DFT results

Task: estimate the r2SCAN ΔSCF on r2SCAN+rVV10 geometries result for a surface Hf atom (bonded to 5 O and N, and to O of the adsorbate; 1.3 Å below the adsorbate-free surface's top heavy atom) beside intact adsorbed H2O2 on aminated monoclinic HfO2(001), with 3.8 bridging NH2 and 3.8 bridging OH per nm² (coverage 0.95 per nm²) (remark: its lab check passed, but had no case like this; the surface is metastable, as it has a lower form; its calibration, in a metal, may not carry over; less sure for a transition metal in a compound).
Answer: core-level Hf 4f7/2 binding energy (from the vacuum level of the adsorbate-free surface, calibrated to one measured line) 20.63 eV